Calculated properties

Crystal & Case & Method & Remark & Vertical charge transition level above the GaN VBM (charge 0 → -1) [eV] & Franck-Condon relaxation energy in charge state -1 after the vertical transition from 0 [eV] & ΔQ between the relaxed geometries of charge states 0 and -1 [amu^½ Å] \\
\hline
V_N near the Si3N4/GaN interface on the polar faces of GaN & GaN(000-1)/a-Si3N4, N face, interface 2, 3.7 Å into a-Si3N4, site coordinated by 3 Si & DFT-HSE06 & one site in one model; includes a wider rearrangement of the stack; the carrier is trapped on other atoms nearby; not converged with the cell's size; this method missed its lab check; includes rebonding & 2.98 & 1.29 & 3.3 \\